First-principles data

We ran HSE on La3Ag3Zn8 [C2/m] and found that its average DOS within approximately ±0.4 eV of the Fermi level is 0.461 states/eV per atom.

When a MgGa(11-20) slab [P-6m2] (6.3 Å film) is calculated with vdW-DF2 (remark: doubtful), the average DOS within approximately ±0.2 eV of the Fermi level is 0.417 states/eV per atom.